Computed values

Within PBEsol, diffusive transport of tungsten in the bulk of ruthenium (remark: the same calculation in r2SCAN missed its lab check) is found to have an energy of the substitutional W above the most stable state of W there of 0.00 eV and an energy of the pair of substitutional W and a vacancy on Ru sites above the most stable state of W there of 3.04 eV.

W diffusion along the coincidence interface of Ru(0001) with N-terminated wurtzite AlN(000-1) (domain-matched at 4:3 surface unit cells, 30° twist, AlN carrying strains of 0.5% and 0.5%) was studied in RPBE (remark: the same calculation in r2SCAN missed its lab check; an idealized interface), where its energy of the substitutional W above the most stable state of W there equals 0.00 eV and its energy of the pair of substitutional W and a vacancy on Ru sites above the most stable state of W there equals 0.86 eV.

W diffusion along the coincidence interface of Ru(0001) with two sheets of graphene (coincidence lattice of 13:16 surface meshes, azimuthal rotation 13.9°, graphene strained by -1% and -1%) was studied in rev-vdW-DF2 (remark: the same calculation in r2SCAN missed its lab check; an idealized interface), where its energy of the substitutional W above the most stable state of W there equals 0.00 eV and its energy of the pair of substitutional W and a vacancy on Ru sites above the most stable state of W there equals 1.17 eV.